DFT results

With r2SCAN+rVV10, we obtain for a free-standing (111) slab of polar orthorhombic (Pca21) HfO₂ with 3 cation layers (polar axis: c, adsorbed H₂O: 4 per face, cell area: 45 Å²) (remark: not checked against measurements) a mean cation–O bond length for 3-coordinate O on the positively polarized surface of 2.10 Å, a ⟨q_Bader⟩ of O_3c at the positive polar surface of -1.32 e, a mean cation–O bond length for 4-coordinate O on the positively polarized surface of 2.19 Å, a ⟨q_Bader⟩ of O_4c at the positive polar surface of -1.34 e, a mean bond distance of OH with 1 neighboring cation at the surface with positive polarization charge of 2.13 Å and a mean Bader charge on OH bonded to 1 cation at the positive polar face of -0.71 e.
Calculations on a free-standing (101) film of 8 cation layers cut from polar orthorhombic (Pca21) Hf0.5Zr0.5O2 (polar axis c, Hf and Zr in alternate planes, with 3 H2O taken up on each face per 37 Å² cell) with r2SCAN+rVV10 (remark: not checked against measurements; it may have no barrier to the lower form; only metastable) yield a mean cation–O bond length for 3-coordinate O on the positively polarized surface of 2.09 Å, a ⟨q_Bader⟩ of O_3c at the positive polar surface of -1.32 e, a mean bond distance of OH with 1 neighboring cation at the surface with positive polarization charge of 2.12 Å, a mean Bader charge on OH bonded to 1 cation at the positive polar face of -0.71 e, a mean metal–OH distance for OH bonded to 2 metal atoms at the positive polar face of 2.17 Å and a mean q_Bader of OH bound to 2 cations (P+ surface) of -0.70 e.
Calculations on a substrate-free ZrO₂ film 2 cation layers thick, cut parallel to the (101) plane of the tetragonal P42/nmc crystal (indexing cell: 3.6 × 3.6 × 5.2 Å, surface substitution: O → 2 F, count on each face: 4 per 45 Å² cell) with r2SCAN+rVV10 (remark: not checked against measurements; the film left that phase as it relaxed, and what it became depends on the search; the phase may yet survive in DFT) yield an average bond length of 3-fold coordinated surface O of 2.10 Å and an average net atomic charge (Bader) of surface oxygen with 3 cation neighbors of -1.30 e.